First-principles data

(100) tetragonal CaZn2AlSi surface [I-4m2], thickness t = 8.0 Å / rev-vdW-DF2 / work function: 4.2 eV
ScNbB3 [Cmcm], (001) surface, 10.9 Å film / r2SCAN+D3(BJ) / work function: 3.8 eV
HfNbCSn, thin (10-10)-oriented layer, ~8 Å thick, outermost Sn replaced by Ge / HSE06 / work function: 3.9 eV
Hf3Zn2In, thin (101)-oriented layer, ~12 Å thick ({301} of the parent tetragonal lattice), outermost Zn replaced by Ag / r2SCAN / work function: 3.8 eV
Sr2CuGe2, (010) film, about 9 Å thick (on the ordered crystal's own axes), with Na for the outermost Sr / r2SCAN / work function: 3.2 eV
(100) tetragonal Zr4RhGa surface [I422], thickness t = 13.3 Å / LDA / work function: 3.1 eV
(010) monoclinic Au5Sn2Sb2 surface [C2/m], thickness t = 4.4 Å / PBEsol (remark: doubtful: the cells may differ in a second way, such as a distortion that only some of them made, so their differences needn't come from the stated change) / work function: 4.6 eV
YAu4Zn3 [R-3m], (10-10) surface, 6.4 Å film / PBEsol / work function: 4.2 eV
(001) orthorhombic Ir2Rh surface [Immm], thickness t = 4.0 Å / PBEsol / work function: 5.0 eV
(001) orthorhombic TaNb2Si6 surface [C222], thickness t = 6.6 Å / MS-B86bl / work function: 3.9 eV
(001) monoclinic RhPt8Al2 surface [C2/m], thickness t = 17.7 Å / HSEsol / work function: 5.0 eV
(010) orthorhombic Zr2TiIr2In3 surface [Amm2], thickness t = 12.9 Å / PBEsol / work function: 4.0 eV
TiAu2Al, thin (110)-oriented layer, ~9 Å thick, outermost Al replaced by Ga / r2SCAN / work function: 4.4 eV
(100) monoclinic Y5SiSe5 surface [C2/m], thickness t = 12.1 Å / HSE06 (remark: doubtful) / work function: 3.3 eV
(110) tetragonal YScRhPt surface [P4mm], thickness t = 4.7 Å / HSE06 / work function: 3.3 eV
Ta2Te3, neutral Ta vacancy (11-fold site) in a sheet, 30-atom cell / r2SCAN (remark: doubtful) / work function: 4.7 eV
(010) monoclinic Sc3Hf2ZrN6 surface [C2/m], thickness t = 4.8 Å / HSEsol / work function: 2.8 eV
(10-10) hexagonal Ti6ZnTe2 surface [P-62m], thickness t = 18.3 Å / v2-sregTM / work function: 3.8 eV
(010) orthorhombic Pt5Cu surface [Cmmm], thickness t = 11.6 Å / BEEF-vdW / work function: 5.9 eV
(10-10) hexagonal Mn2Ge surface [P-62m], thickness t = 11.1 Å / PBEsol / work function: 4.3 eV
(010) orthorhombic TaWSi surface [Ima2], thickness t = 12.0 Å / vdW-DF-cx / work function: 3.7 eV
WMoCrC3 [P3m1], (11-20) surface, 5.7 Å film / HSE06 / work function: 4.5 eV
(0001) rhombohedral BaPb3 surface [R-3m], thickness t = 14.2 Å / PBEsol / work function: 3.2 eV
(110) tetragonal Ti2CrCo surface [P4/mmm], thickness t = 10.4 Å / PBEsol / work function: 4.3 eV
(110) tetragonal TiIr2In surface [P4/mmm], thickness t = 4.2 Å / r2SCAN / work function: 4.6 eV
CoAl [P3m1], (11-20) surface, 5.3 Å film / HSE06 / work function: 4.2 eV
(001) cubic Al surface [P4_132], thickness t = 8.7 Å / r2SCAN+D4 / work function: 4.1 eV; vs measured: Al (fcc, Fm-3m): work function = 4.41 eV ((001) face)
(100) tetragonal BaZrIr surface [P4/nmm], thickness t = 11.7 Å / optB88-vdW / work function: 2.9 eV
(100) monoclinic Pd7Au5 surface [C2/m], thickness t = 12.8 Å / PBEsol / work function: 5.3 eV
(100) tetragonal CaAu2GaAl surface [P4/nmm], thickness t = 6.5 Å / r2SCAN / work function: 3.9 eV
(100) tetragonal PrCu9Cd2 surface [P4/mbm], thickness t = 4.2 Å / PBEsol / work function: 4.5 eV
RhPtPd4, thin (001)-oriented layer, approximately 13 Å thick, indexed in the unit cell of the ordered structure / HSE12s / work function: 4.8 eV